According to r²SCAN, Ga3 In1 Pt2 [Pmc2_1, no. 26] has a volume-normalized absorption cross section of a small nanosphere in water (400–700 nm) of 15 μm²/μm³ and a volume-normalized absorption cross section of a small nanosphere in water (700–1350 nm) of 4.6 μm²/μm³.
At the r²SCAN level, Cu1 Ni9 Sc2 [P4/mmm, no. 123] shows a volume-normalized absorption cross section of a small nanosphere in water (400–700 nm) of 14 μm²/μm³ and a volume-normalized absorption cross section of a small nanosphere in water (700–1350 nm) of 3.9 μm²/μm³.
According to r²SCAN, Cu3 Ir1 Sr1 [Cmcm, no. 63] has a volume-normalized absorption cross section of a small nanosphere in water (400–700 nm) of 18 μm²/μm³ and a volume-normalized absorption cross section of a small nanosphere in water (700–1350 nm) of 5.9 μm²/μm³.
According to r²SCAN, Cr3 Nb2 Si1 [R-3m, no. 166] has a volume-normalized absorption cross section of a small nanosphere in water (400–700 nm) of 10 μm²/μm³ and a volume-normalized absorption cross section of a small nanosphere in water (700–1350 nm) of 3.1 μm²/μm³.